Computed values

Formula	Symmetry	System	Theory	Result
In₆MoO₁₂	R-3	-	PBEsol	volume per atom 12.3 Å^3/atom
CSi₃	R3m	-	PBE	volume per atom 14.9 Å^3/atom
Ni₅AuSn₂	Amm2	-3% uniaxial strain along [010]	PBEsol+SOC	computed bandgap 0.00 eV
Nb2C	P-3m1	-	revTPSS	DOS within ~0.2 eV of E_F 0.443 states/eV per atom
ZrSnS4	-	sheet, on the lattice of ZrSnSe4	PBEsol	ionization potential 6.69 eV
CoNiSi₄	C2/m	-3.6% uniaxial strain along [100]	PBEsol	length of lattice vector a 12.06 Å; lattice constant b 3.789 Å; cell length c 6.611 Å; mass per unit volume 5.117 g/cm3; average nearest-neighbor distance 2.267 Å; distance from nickel to the closest atom in its first coordination shell 2.272 Å
Hf₄CN₂	Cmme	+0.8% biaxial strain in the (001) plane	PBEsol	distance from carbon to the furthest atom in its first coordination sphere 2.292 Å; lattice strain Δd/d_0 of the (001) planes -0.661 %
NbMoS₂Se₂	P3m1	-2.4% biaxial strain in the (0001) plane	PBE+D3(BJ)	computed bandgap 0.00 eV